SiO₂ in non-crystalline form, one H2 molecule, lowest-energy site in one cell, centered 3.12 Å from the nearest atom of the pristine glass, shortest contact H–O 2.80 Å; r2SCAN on r2SCAN+rVV10 geometries (remark: not checked against measurements; a learned potential made the glass); insertion energy (from the gas phase, negative when bound) -0.04 eV
ZrN (Fm-3m, no. 225), copper substitutional on nitrogen (Cu_N); optB86b-vdW on r2SCAN geometries (remark: not checked against measurements); heat of solution of copper (references: bulk Cu, N₂) 5.80 eV
W (Pm-3n, no. 223), F at a vacancy trap site, the lowest of the inequivalent W sites, F next to 3 W, including the vacancy's formation, F taken from HF with release of H2; RPBE on rescaled r2SCAN geometries (remark: not checked against measurements); E_sol (no ZPE) 5.40 eV; E_sol incl. r2SCAN ZPE 5.35 eV
CoSi₂ (Fm-3m, no. 225), titanium at an interstitial site (Tiᵢ); r²SCAN (remark: not checked against measurements); dissolution energy of Ti, referenced to bulk Ti -1.18 eV
RhSi (Pnma, no. 62), one O atom captured by the Rh monovacancy, O neighboring 3 Si, incl. Rh vacancy formation, μ_O from O₂(g), μ_Rh from pure Rh; r2SCAN+rVV10 on rescaled r2SCAN geometries (remark: not checked against measurements); E_sol (no ZPE) 0.21 eV; E_sol incl. r2SCAN ZPE 0.26 eV
TiAl (P4/mmm, no. 123), boron at an interstitial site (Bᵢ), lowest-energy site, B coordinated by 2 Al and 4 Ti, B from B₂H₆ with H₂ as by-product; RPBE on rescaled r2SCAN geometries (remark: not checked against measurements; run without spin, though r2SCAN would give the crystal moments); E_sol (no ZPE) 0.20 eV; E_sol incl. r2SCAN ZPE -0.10 eV
Ta₂C (P-3m1, no. 164), silicon substitutional on tantalum (Si_Ta); RPBE on r2SCAN geometries (remark: not checked against measurements); solution energy of Si relative to bulk Si and bulk Ta 2.94 eV
a-SiCN:H (21 at.% H, Si₄₆N₃₂C₂₆H₂₈), one NH3 molecule, site of lowest insertion energy in one supercell, nearest atom of the unperturbed glass 1.57 Å from its center, tightest contact H–H 1.62 Å; r2SCAN+rVV10 (remark: not checked against measurements; the glass is a bond-switching model; bonds of the glass change; for the intact gas, which may also react with the glass); insertion energy (from the gas phase, negative when bound) -0.67 eV; vibrational zero-point contribution to the solution energy E_sol 0.12 eV